formula; space group; case; theory; remark; electron effective mass [m0]
Al5GaSbAs5; Pmm2; shear strain of +4.5% between the [100] and [010] directions; HSE06; doubtful; 0.33
C6H4ClNO2; P-1; at 4.5 GPa; r²SCAN+rVV10; -; 1.07